{"formula": "CdMg2S4Zn", "sg": "No. 121", "case": "Zn_Mg", "xc": "hybrid DFT (HSE06)", "remark": "further charges may be stable", "transition level above valence band (+2/0) [eV]": 0.08, "transition level below conduction band (+2/0) [eV]": 3.38}
{"formula": "monoclinic O2Zr", "sg": "No. 14", "case": "nearest-neighbor Ge_Zr–Sc_Zr pair", "xc": "PBE0", "transition level above valence band (0/-1) [eV]": 1.33, "transition level above valence band (-1/-3) [eV]": 4.24}